First-principles data

Q: What does r2SCAN ΔSCF on r2SCAN+rVV10 geometries give for a surface Cu atom (bonded to 9 Cu, and to N of the adsorbate; 0.2 Å above the adsorbate-free surface's top heavy atom; one of 2 alike) beside the adsorbed product of the step SiMe3(NMe2) → SiMe3* + NMe2* on bare Cu(111) (coverage 1.14 per nm²) (remark: its lab check passed, but had no case like this; the product may have lower forms)?
A: The Cu 2p3/2 XPS peak position on a Fermi-referenced binding-energy scale calibrated with one measured line is 932.46 eV, the Cu 2p3/2 binding energy shift relative to the substrate peak is -0.34 eV, the initial-state contribution to the substrate-referenced copper 2p3/2 binding-energy shift is -0.21 eV and the final-state contribution to the Cu 2p3/2 core-level shift relative to the substrate peak is -0.13 eV.